{"formula": "CH2CO adsorbed on the Mo(321) surface", "xc": "detailed balance with unit sticking on optB88-vdW//rev-vdW-DF2", "remark": "the same calculation in rev-vdW-DF2 missed its lab check on binding energies", "desorption rate constant at 200 °C, log10(k/s⁻¹)": -12.3, "desorption rate constant at 300 °C, log10(k/s⁻¹)": -7.0, "desorption rate constant at 400 °C, log10(k/s⁻¹)": -3.3}
{"formula": "two-atom system of uncharged Ca and As in free space", "case": "lowest electronic state found, head-on collision, by centre-of-mass energy", "xc": "scalar-relativistic PBE0", "remark": "not checked against measurements", "minimum interatomic separation R_min in a collision at 1000 eV [Å]": 0.530, "minimum interatomic separation R_min in a collision at 3000 eV [Å]": 0.362}
{"formula": "solid Ti(C13H28N3)(C5H5)2 (C13H28N3 has SMILES CC(C)N=C([N-]C(C)C)N(C(C)C)C(C)C)", "case": "molecular crystal, space group P21/c, 4 formula units per primitive cell", "xc": "rev-vdW-DF2", "density ρ [g/cc]": 1.259, "lattice parameter along the unique axis [Å]": 28.813}
{"formula": "rock-salt tantalum carbide", "sg": "Fm-3m, cubic", "case": "averaged over orientations, single crystal with fully diffuse surfaces", "xc": "r2SCAN + spin-orbit coupling + a Boltzmann size-effect model", "remark": "not checked against measurements; its bulk resistivity comes from a calculation that missed its lab check; the phonons aren't converged", "ρ_film (5 nm, 295 K) [μΩ cm]": 29.0, "ρ_film (10 nm, 295 K) [μΩ cm]": 25.4, "ρ_film (20 nm, 295 K) [μΩ cm]": 23.7, "ρ_film (50 nm, 295 K) [μΩ cm]": 22.7}